Simulation summary

compound & space group & system & theory & remark & result \\
\hline
Co$_4$GaGe$_3$ & R3, #146 & - & OFR2 & - & V/N 12.0 Å³ per atom \\
Bi$_2$Se$_2$S & Pnma, #62 & Mn$_{Bi}$ defect & the study of a defect in HSE06 (with r²SCAN+rVV10's lattice and size correction) & - & defect acceptor ionization energy E$_A$ − E$_V$ calculated with HSE06 0.39 eV \\
Fe$_4$AlSi$_3$ & P4/mmm, #123 & Cu$_{i}$ defect & DFT-r2SCAN & with one Fe atom pushed out of its site & ΔV on adding one Cu atom 24.9 Å3 \\
ScHf$_5$N$_4$ & C2/m, #12 & Pd as a dilute alloying solute & DFT-r2SCAN & - & ΔH$_{sol}$(Pd) 1.30 eV; Pd solution enthalpy at saturation 2.84 eV; relaxation volume of the Pd solute -0.8 Å3 \\
Li$_2$MgGeO$_4$ & Pmn2$_1$, #31 & - & DFT-r2SCAN & - & ε$_{STH}$ − ε$_{VBM}$ 2.20 eV; self-trapping energy E$_{ST}$ of a hole 0.88 eV \\
BiFe(BO$_3$)$_2$ & R-3, #148 & (10-14) surface plane & r²SCAN+U & - & ionisation energy 6.48 eV \\
Ti3Zn3N & Fd-3m & neutral N vacancy & DFT-r2SCAN & - & net magnetic moment of the vacancy supercell relative to the pristine supercell 0.00 Bohr magnetons \\
PbZrO4 & Cmmm & - & r²SCAN+rVV10 & - & bulk modulus B 182 GPa \\